Simulation summary

- intermediate species in the vapor-phase ligand exchange of ZrCl4 with AlH(CH3)2 producing ZrHCl3 and Al(CH3)2Cl, singlet, both breaking and forming bonds present: ωB97X-D3(BJ) Al-Cl bond distance (bond that forms during the reaction) 2.24 Å, Mayer bond order (MBO) of the Al–Cl bond created during the reaction 0.73
- precursor complex in the gas-phase ligand metathesis of WCl6 with AlI3 giving WCl5I and AlClI2, multiplicity = 1: ωB97X-D3(BJ) Al-Cl bond distance (bond that forms during the reaction) 2.34 Å, Mayer bond order (MBO) of the Al–Cl bond created during the reaction 0.58
- gaseous AlCl2Br: PBE0-D3(BJ) Al-Cl internuclear separation (center-ligand) 2.070 Å, Al-Br internuclear separation (center-ligand) 2.220 Å, intrinsic atomic orbital (IAO) charge of the central Al atom 0.97 e, net atomic charge of the central aluminum atom by Bader partitioning 2.37 e
- transition state for the gas-phase ligand-exchange reaction WCl6 + AlH3 → WHCl5 + AlH2Cl, on the singlet potential energy surface: ωB97X-D3(BJ) d(Al–Cl) of the forming bond 2.40 Å, MBO(Al···Cl) for the bond being formed 0.42
- gaseous AlCl2(StBu)⁺, doublet, cation of: (tert-butanethiolato)dichloroaluminium: ωB97X-D3(BJ) r(Al-Cl) (center to ligand) 2.039 Å, Al–S separation 2.299 Å, angle Cl-Al-Cl 134 deg, smallest ∠(Cl–Al–S) 112 deg, ∠(Cl–Al–S)_max 113 deg
- gas-phase ligand exchange Al(CH3CH(CH3)O)(CH3)2 + SiH2Cl2 → Al(CH3)2Cl + SiH2ClOCH(CH3)2: ωB97X-D3(BJ) newly formed Al–Cl bond distance in product 1 2.11 Å, Mayer bond order of the first product's new aluminum–chlorine bond 1.14, Hirshfeld charge q(Al) in the first product 0.58 e, new Si–O bond length in the second product 1.63 Å, Mayer bond order of the second product's new silicon–oxygen bond 1.21, Hirshfeld charge of the silicon atom in the second product 0.40 e
- gaseous AlCl(SH)⁺, singlet, cation of: chloro(sulfanyl)aluminium: ωB97X-D3(BJ) Al–Cl separation 2.001 Å, Al–S separation 2.096 Å, angle Cl-Al-S 179 deg
- bimolecular gas-phase exchange AlCl3 + AlH3 → AlHCl2 + AlH2Cl: ωB97X-D3(BJ) Al–Cl interatomic distance for the bond that reacts in the first reactant 2.07 Å, Mayer bond index for the Al-Cl bond that reacts in the first reactant 1.27, Al partial charge in the first reactant (Hirshfeld scheme) 0.54 e, bond distance d(Al–H) (reactant 2, reacting bond) 1.59 Å, Mayer bond order of the reacting Al-H bond in the second reactant 0.95, Hirshfeld charge at the Al center of the second reactant 0.49 e
- precursor complex in the gas-phase ligand metathesis of AlCl3 with AlH(CH3)2 giving AlHCl2 and Al(CH3)2Cl, multiplicity = 1: ωB97X-D3(BJ) Al-Cl bond distance (bond that forms during the reaction) 2.31 Å, Mayer bond order (MBO) of the Al–Cl bond created during the reaction 0.60
- transition state for the gas-phase ligand-exchange reaction Al(CH3)2Cl + Si2H6 → AlH(CH3)2 + SiH3SiH2Cl, on the singlet potential energy surface: ωB97X-D3(BJ) d(Al–Cl) of the breaking bond 2.29 Å, Mayer bond index of the breaking Al···Cl bond 0.61, d(Si–H) of the breaking bond 1.72 Å, Mayer bond index of the breaking Si···H bond 0.44, d(Al–H) of the forming bond 1.68 Å, MBO(Al···H) for the bond being formed 0.46
- precursor complex in the gas-phase ligand metathesis of RhCl(CO)2 with AlH(CH3)2 giving RhH(CO)2 and Al(CH3)2Cl, multiplicity = 1: ωB97X-D3(BJ) Al-Cl bond distance (bond that forms during the reaction) 2.28 Å, Mayer bond order (MBO) of the Al–Cl bond created during the reaction 0.65
- intermediate species in the vapor-phase ligand exchange of RhCl(CO)2 with AlH3 producing RhH(CO)2 and AlH2Cl, singlet, both breaking and forming bonds present: ωB97X-D3(BJ) Al-Cl bond distance (bond that forms during the reaction) 2.24 Å, Mayer bond order (MBO) of the Al–Cl bond created during the reaction 0.73
- complex of NbHCl4 with AlH2Cl formed when NbCl5 and AlH3 exchange ligands in the gas phase, multiplicity = 1: ωB97X-D3(BJ) Al-Cl bond distance (bond that forms during the reaction) 2.10 Å, Mayer bond order (MBO) of the Al–Cl bond created during the reaction 1.18
- gaseous AlCl2(NCO): PBE0-D3(BJ) Al-Cl internuclear separation (center-ligand) 2.067 Å, Al-N internuclear separation (center-ligand) 1.741 Å, intrinsic atomic orbital (IAO) charge of the central Al atom 1.18 e, net atomic charge of the central aluminum atom by Bader partitioning 2.45 e
- the reactant complex of the gas-phase ligand exchange Al(CH3)2Cl + AlI3 → Al(CH3)2I + AlClI2, singlet: ωB97X-D3(BJ) Al-Cl bond distance (bond that forms during the reaction) 4.38 Å, Mayer bond order (MBO) of the Al–Cl bond created during the reaction 0.00
- an intermediate of the gas-phase ligand exchange HfCl4 + Al(N(CH3)2)3 → Hf(N(CH3)2)Cl3 + Al(N(CH3)2)2Cl, singlet, with both the old and the new bonds: ωB97X-D3(BJ) Al-Cl bond distance (bond that forms during the reaction) 2.25 Å, Mayer bond order (MBO) of the Al–Cl bond created during the reaction 0.80
- the product complex of the gas-phase ligand exchange WOCl4 + AlH3 → WH(O)Cl3 + AlH2Cl, singlet: ωB97X-D3(BJ) Al-Cl bond distance (bond that forms during the reaction) 2.10 Å, Mayer bond order (MBO) of the Al–Cl bond created during the reaction 1.18
- precursor complex in the gas-phase ligand metathesis of MoO2Cl2 with AlI3 giving MoO2ClI and AlClI2, multiplicity = 1: ωB97X-D3(BJ) Al-Cl bond distance (bond that forms during the reaction) 4.27 Å, Mayer bond order (MBO) of the Al–Cl bond created during the reaction 0.00
- intermediate of the gas-phase ligand exchange RhCl(CO)2 + Al(N(CH3)2)3 → Rh(N(CH3)2)(CO)2 + Al(N(CH3)2)2Cl, singlet, both breaking and forming bonds present: ωB97X-D3(BJ) Al-Cl bond distance (bond that forms during the reaction) 2.28 Å, Mayer bond order (MBO) of the Al–Cl bond created during the reaction 0.64
- the product complex of the gas-phase ligand exchange AlCl3 + AlI3 → AlCl2I + AlClI2, singlet: ωB97X-D3(BJ) r(Al–Cl) of the scissile bond 2.26 Å, Mayer bond order of the reaction's scissile Al–Cl bond 0.71, r(Al–I) of the scissile bond 4.59 Å, Mayer bond order of the reaction's scissile Al–I bond 0.00, Al-I bond distance (bond that forms during the reaction) 2.43 Å, Mayer bond order (MBO) of the Al–I bond created during the reaction 1.28
- an intermediate of the gas-phase ligand exchange RhCl(CO)2 + AlI3 → RhI(CO)2 + AlClI2, singlet, with both the old and the new bonds: ωB97X-D3(BJ) Al-Cl bond distance (bond that forms during the reaction) 2.21 Å, Mayer bond order (MBO) of the Al–Cl bond created during the reaction 0.78
- the reactant complex of the gas-phase ligand exchange CuCl + AlH(CH3)2 → CuH + Al(CH3)2Cl, singlet: ωB97X-D3(BJ) Al-Cl bond distance (bond that forms during the reaction) 2.36 Å, Mayer bond order (MBO) of the Al–Cl bond created during the reaction 0.57
- complex of AlH(CH3)2 with AlH2Cl formed when Al(CH3)2Cl and AlH3 exchange ligands in the gas phase, multiplicity = 1: ωB97X-D3(BJ) Al-Cl bond distance (bond that forms during the reaction) 2.10 Å, Mayer bond order (MBO) of the Al–Cl bond created during the reaction 1.14
- the reactant complex of the gas-phase ligand exchange RhCl(PF3)2 + AlH(CH3)2 → RhH(PF3)2 + Al(CH3)2Cl, singlet: ωB97X-D3(BJ) Al-Cl bond distance (bond that forms during the reaction) 2.28 Å, Mayer bond order (MBO) of the Al–Cl bond created during the reaction 0.64
- intermediate species in the vapor-phase ligand exchange of HfCl4 with AlH(CH3)2 producing HfHCl3 and Al(CH3)2Cl, singlet, both breaking and forming bonds present: ωB97X-D3(BJ) Al-Cl bond distance (bond that forms during the reaction) 2.24 Å, Mayer bond order (MBO) of the Al–Cl bond created during the reaction 0.73
- the product complex of the gas-phase ligand exchange MoCl4 + AlI3 → MoCl3I + AlClI2, triplet: ωB97X-D3(BJ) Al-Cl bond distance (bond that forms during the reaction) 2.19 Å, Mayer bond order (MBO) of the Al–Cl bond created during the reaction 0.80
- complex of AlHCl2 with AlH2Cl formed when AlCl3 and AlH3 exchange ligands in the gas phase, multiplicity = 1: ωB97X-D3(BJ) Al-Cl bond distance (bond that forms during the reaction) 2.30 Å, Mayer bond order (MBO) of the Al–Cl bond created during the reaction 0.64
- gas-phase ligand exchange Al(CH3)2Cl + AlCl3 → Al(CH3)Cl2 + Al(CH3)Cl2: ωB97X-D3(BJ) product Al-Cl bond length (bond formed by the reaction) 2.09 Å, MBO of the newly formed Al–Cl bond in the product 1.21, product Al-C bond length (bond formed by the reaction) 1.93 Å, MBO of the newly formed Al–C bond in the product 1.13, Hirshfeld partial charge on Al in the reaction product 0.56 e
- complex of BCl2I with AlClI2 formed when BCl3 and AlI3 exchange ligands in the gas phase, multiplicity = 1: ωB97X-D3(BJ) Al-Cl bond distance (bond that forms during the reaction) 2.10 Å, Mayer bond order (MBO) of the Al–Cl bond created during the reaction 1.19
- complex of SiH3Cl with AlH2Cl formed when SiH2Cl2 and AlH3 exchange ligands in the gas phase, multiplicity = 1: ωB97X-D3(BJ) Al-Cl bond distance (bond that forms during the reaction) 2.14 Å, Mayer bond order (MBO) of the Al–Cl bond created during the reaction 1.04
- intermediate species in the vapor-phase ligand exchange of InCl3 with AlI3 producing InCl2I and AlClI2, singlet, both breaking and forming bonds present: ωB97X-D3(BJ) Al-Cl bond distance (bond that forms during the reaction) 2.24 Å, Mayer bond order (MBO) of the Al–Cl bond created during the reaction 0.79
- gaseous AlCl(NH2)2, name: diamidochloroaluminium: ωB97X-D3(BJ) Al–Cl separation 2.098 Å, r(Al-N) (center to ligand) 1.761 Å, angle Cl-Al-N 118 deg, angle N-Al-N 124 deg